First-principles data

When an In atom (neighbours O at 2.06, 2.09 and 2.19 Å; nearest metal In at 3.02 Å; 2.47 Å from the defect) with the most spin in its sphere at an O vacancy holding one H (charge 0; as H on metal; the missing O was bonded to 2 In and 2 Zn; nearest metals Zn at 1.9 Å, In at 2.0 Å, In at 2.5 Å, Zn at 2.8 Å and In at 3.5 Å) in amorphous InGaZnO4 generated with a cooling rate of 270 K/ps is calculated with LAK on r2SCAN geometries (remark: a learned potential made the glass; this form is never the stable one in HSE06), the s contribution to the local spin moment in the PAW sphere is 0.153 electrons, the p-projected spin density integrated over the atomic PAW sphere is 0.107 electrons and the d spin density integrated over the atom's PAW sphere is 0.000 electrons.

We ran HSE06 on r2SCAN geometries on a Ga atom (neighbours O at 1.82, 1.84, 1.87 and 1.89 Å; nearest metal Zn at 2.96 Å; 6.97 Å from the defect) at an O vacancy (charge +1; the missing O was bonded to 2 Ga and 1 Zn; nearest metals Zn at 2.0 Å, Ga at 2.3 Å, Ga at 2.4 Å, Ga at 3.0 Å and In at 3.4 Å) in amorphous InGaZnO_x (In/Ga/Zn molar ratio 1/3/2) (remark: a learned potential made the glass; this form is never the stable one in HSE06) and found that its s contribution to the local spin moment in the PAW sphere is 0.002 electrons, its p-projected spin density integrated over the atomic PAW sphere is 0.002 electrons and its d spin density integrated over the atom's PAW sphere is 0.001 electrons.

We ran HSE06 on r2SCAN geometries on an O atom (neighbours Ga at 1.92 Å (which has 4 O), Ga at 1.96 Å (3 O), Zn at 1.97 Å (4 O), Zn at 2.07 Å (4 O); 3.31 Å from the defect) at an O vacancy (charge +1; the missing O was bonded to 2 Ga and 1 Zn; nearest metals Ga at 1.9 Å, Zn at 1.9 Å, Ga at 2.5 Å, Zn at 3.0 Å and Ga at 3.4 Å) in Ga-Zn-O in the amorphous phase (Ga:Zn at. ratio 1:1) (remark: a learned potential made the glass; this form is never the stable one in HSE06) and found that its s contribution to the local spin moment in the PAW sphere is 0.007 electrons and its p-projected spin density integrated over the atomic PAW sphere is 0.050 electrons.

When a Ga atom (neighbours O at 1.85, 1.87, 1.99 and 2.30 Å; nearest metal Ga at 2.61 Å; 4.3 Å from the defect) at an O vacancy holding one H (charge 0; as H on metal; the missing O was bonded to 1 Ga and 3 Zn; nearest metals Zn at 1.5 Å, Ga at 2.1 Å, Zn at 2.6 Å, Zn at 3.1 Å and Ga at 3.2 Å) in amorphous InGaZnO_x (In/Ga/Zn molar ratio 1/3/6) is calculated with HSE06 on r2SCAN geometries (remark: a learned potential made the glass; this form is never the stable one in HSE06), the s contribution to the local spin moment in the PAW sphere is 0.070 electrons, the p-projected spin density integrated over the atomic PAW sphere is 0.077 electrons and the d spin density integrated over the atom's PAW sphere is 0.013 electrons.